Computed values

At the PBEsol on HSE06 geometries level, Au on Zn's site in wurtzite ZnO [P63mc] (charge 0, spin 1/2, about Cs symmetry, nucleus: Zn with 4 O at 1.95 to 2.02 Å, 2.97 Å from the atom with the most spin, mean of 2 alike) shows a zinc-67 nuclear quadrupole coupling constant (NQCC) of 9.74 MHz and a Voronoi spin population of the atom of 0.011 electrons.